r2SCAN, against HSE06's band edges run on orthorhombic zinc silicon nitride (Pna2₁), interstitial argon atom (Arᵢ) finished: depth of the donor charge transition level from the CBM = 2.65 eV, acceptor level above the VBM = 4.75 eV, depth of the defect's deepest level from the nearer band edge = 2.20 eV
r2SCAN+rVV10, against HSE06's band edges run on Al₂InN₃ (Cmc2₁), nitrogen-site carbon (C_N) finished: depth of the donor charge transition level from the CBM = 2.69 eV, acceptor level above the VBM = 1.65 eV, depth of the defect's deepest level from the nearer band edge = 1.65 eV, acceptor-related emission peak energy = 1.34 eV, classical energy barrier to non-radiative capture at the defect = 0.81 eV